Task: estimate the DFT (PBEsol) result for HfNb2TiC4 (C2/m).
Answer: shortest Hf–neighbor distance in the first coordination shell 2.255 Å and longest Hf–neighbour distance in the first coordination sphere 2.255 Å

Q: What does r2SCAN meta-GGA give for TiHf2NbC4 (C2/m)?
A: The shortest Hf–neighbor distance in the first coordination shell is 2.274 Å and the longest Hf–neighbour distance in the first coordination sphere is 2.310 Å.

Q: What does DFT (PBE) give for HfNbN2 (C2/m)?
A: The shortest Hf–neighbor distance in the first coordination shell is 2.242 Å and the longest Hf–neighbour distance in the first coordination sphere is 2.276 Å.

Task: estimate the DFT (PBE) result for HfTi2 (C2/m).
Answer: shortest Hf–neighbor distance in the first coordination shell 2.966 Å and longest Hf–neighbour distance in the first coordination sphere 3.128 Å

Task: estimate the DFT (PBEsol) result for Hf3ZrO8 (P-42m) (remark: doubtful).
Answer: shortest Hf–neighbor distance in the first coordination shell 2.048 Å

Q: What does DFT (PBE) give for HfWO5 (Pm)?
A: The shortest Hf–neighbor distance in the first coordination shell is 1.973 Å and the longest Hf–neighbour distance in the first coordination sphere is 2.175 Å.

Q: What does DFT (PBE) give for HfZr2TiSi4 (Pm)?
A: The shortest Hf–neighbor distance in the first coordination shell is 2.664 Å and the longest Hf–neighbour distance in the first coordination sphere is 2.896 Å.

Q: What does DFT (PBE) give for HfZrTi2Si4 (Pm)?
A: The shortest Hf–neighbor distance in the first coordination shell is 2.668 Å and the longest Hf–neighbour distance in the first coordination sphere is 2.838 Å.